With r2SCAN, we obtain for Ag(Ge) in alpha-cristobalite GeO2 (1 in 8) a net spin moment of the cell of 1 μB and a largest spin moment on one atom of 0.203 μB.
With HLE16, we obtain for Cl(O) (site 3 of 4) in orthorhombic Ca3Mn2O7 (space group Cmc21, #36) (1 in 28) (remark: not the ground state) a net spin moment of the cell of 25 μB and a largest spin moment on one atom of 3.602 μB.
Calculations on Ti(Sc) in orthorhombic YScO3 (space group Pnma, #62) (1 in 8) with r2SCAN yield a net spin moment of the cell of 1 μB and a largest spin moment on one atom of 0.701 μB.
With r2SCAN+D3(BJ), we obtain for neutral V(S) (site 5 of 9) in trigonal ordered Hf0.6Zr0.4S1.8Se0.2 (space group P3m1, #156) (45-atom cell) (remark: doubtful: the moment doesn't fit the electron count, so bands are partly filled on this k-mesh) a net spin moment of the cell of 1.81 μB and a largest spin moment on one atom of 0.306 μB.
Calculations on zinc on the boron site (4-fold site) in monoclinic KB3H8 (space group No. 11) (16.7% Zn doping) with LDA yield a net spin moment of the cell of 1 μB and a largest spin moment on one atom of 0.406 μB.
Calculations on Ta(In) in β-InSe (1 in 16) with rVV10 (remark: doubtful) yield a net spin moment of the cell of 0.444 μB and a largest spin moment on one atom of 0.189 μB.
With PBEsol, we obtain for a neutral O vacancy (site 2 of 2) in Ca2Mn2O2SSe (space group P1) (32-atom cell) (remark: doubtful: it relaxed to a cell whose proportions differ from the given one's by over 8%) a net spin moment of the cell of 0.000 μB and a largest spin moment on one atom of 3.619 μB.
With LDA, we obtain for Bi(S) (site 3 of 4) in monoclinic RbNbS3 (space group Cm, #8) (1 in 18) a net spin moment of the cell of 1 μB and a largest spin moment on one atom of 0.506 μB.
With LAK, we obtain for Ir substituting for Si in Si2CN4 (space group Aea2) (12.5% Ir) a net spin moment of the cell of 1 μB and a largest spin moment on one atom of 0.555 μB.
With r2SCAN, we obtain for Er(Sc) in wolframite-type ScNbO4 (space group P2/c, #13) (1 in 4) a net spin moment of the cell of 3 μB and a largest spin moment on one atom of 2.944 μB.
With PBEsol, we obtain for P(S) (site 1 of 3) in monoclinic LiBa2AlS4 (space group P21/m, #11) (1 in 16) a net spin moment of the cell of 1 μB and a largest spin moment on one atom of 0.397 μB.
Calculations on P(O) (site 15 of 15) in orthorhombic Al10Ge2O19 (space group Cmc21, #36) (1 in 38) with SCAN+rVV10 yield a net spin moment of the cell of 1 μB and a largest spin moment on one atom of 0.347 μB.
Calculations on Fe(In) in CuAu-ordered CuInS2 (space group P-4m2, #115) (1 in 8) with r2SCAN+rVV10 yield a net spin moment of the cell of 5 μB and a largest spin moment on one atom of 3.598 μB.
With r2SCAN, we obtain for a neutral H interstitial in Ca2NbN3 (space group Cmc21) (36-atom cell) a net spin moment of the cell of 1 μB and a largest spin moment on one atom of 0.178 μB.
With r2SCAN+rVV10, we obtain for Pd(As) (6-fold site) in monoclinic As2Se3 (space group C2/m, #12) (1 in 12) a net spin moment of the cell of 1 μB and a largest spin moment on one atom of 0.360 μB.
Calculations on Cd(Na) in monoclinic Na2ThAg2Se4 (space group C2/m, #12) (1 in 8) with mBEEF yield a net spin moment of the cell of 0.977 μB and a largest spin moment on one atom of 0.234 μB.